Cu2Ni5Mn in I4/mmm by PET-OMat-S (machine-learned potential) → enthalpy of formation -0.04 eV atom⁻¹
Nb4O5 in P4_2/nmc, -2.4% biaxial strain in the (110) plane by DFT (r2SCAN) → strain along the (110) plane normal 1.923 %
InFe2Si in P4/mmm, spins ferromagnetic by hybrid DFT (HSE06) → calculated E_gap 0.00 eV
ZrNi4S4 in I-42m by hybrid DFT (HSE06) → enthalpy of formation -0.47 eV atom⁻¹
La3RuSn in Pm-3m, at 2 GPa by LDA+SOC → density of states within about 0.2 eV of the Fermi energy 0.599 states/eV per atom
SnTi2Se6 in C2/m by DFT (LDA) (remark: doubtful: it includes the strain energy of another functional's geometry) → enthalpy of formation -0.84 eV atom⁻¹
Cd5MnZrHf5 in Imm2 by GAM → density of states within about 0.4 eV of the Fermi energy 0.589 states/eV per atom
PuF3 in P6_3/mmc by hybrid DFT (HSE06) → maximum atom-resolved spin moment 4.455 μ_B
Zn2HgBeTe4 in R3m by CAM-B3LYP → calculated Eg (direct) 4.335 eV
Mg2SrSb2O8 in P-3 by PBEsol+D3(BJ) → electron band mass 0.46 mₑ
BeCd7SeTe7 in R3m by DFT (r2SCAN) → reciprocal of the direction-averaged inverse hole effective mass 0.289 mₑ
MnBa2N3 in P-1 by BEEF-vdW → maximum atom-resolved spin moment 0.766 μ_B
In5Pd in P4/mmm by OFR2 (remark: doubtful: it includes the strain energy of another functional's geometry) → enthalpy of formation -0.22 eV atom⁻¹
Al3Nb4 in P6/mmm by HSE12 → V/N 16.4 Å^3/atom
Fe4Ca4P4CN3 in I4mm by DFT (LDA) → density of states within about 0.4 eV of the Fermi energy 0.436 states/eV per atom
Bi12HfO20 in I23, +3.6% biaxial strain in the (001) plane by GLLB-SC → calculated E_gap 4.41 eV
Cr2PbSrO8 in I-4m2 by DFT (r2SCAN) → bulk modulus B0 67 GPa
Al2B2PAs3 in Cm by DFT (r2SCAN) → reciprocal of the direction-averaged inverse hole effective mass 0.297 mₑ
Zn4Co3 in R-3m by SevenNet-l3i5 (machine-learned potential) (remark: doubtful: the cells may differ in a second way, such as a distortion that only some of them made, so their differences needn't come from the stated change) → bulk modulus B0 120 GPa
CuNi2Ru3 in P3m1 by MACE-MPA-0 (machine-learned potential) → V/N 12.8 Å^3/atom
ZnCo3La4 in Pmm2, on the lattice of La4Pt3Zn by DFT-PBEsol → net magnetic moment μ 0.13 μB/atom
AgPSe in Pnma, -1.6% biaxial strain in the (001) plane by DFT (r2SCAN) → maximum first-shell P–neighbour separation r_max 2.398 Å, strain along the (001) plane normal 1.762 %
Pb3As2O8 in C2/m by MACE-MPA-0 (machine-learned potential) (remark: doubtful: it includes the strain energy of another functional's geometry) → enthalpy of formation -1.43 eV atom⁻¹; vs experiment: Pb3As2O8 (phase not stated): formation enthalpy -1780.2 kJ/mol (single crystal, 298.15 K)
In4AgPt2 in R-3m by DFT-PBEsol → frequency of the lowest Γ-point optical mode (negative values denote imaginary frequencies) 53.31 cm⁻¹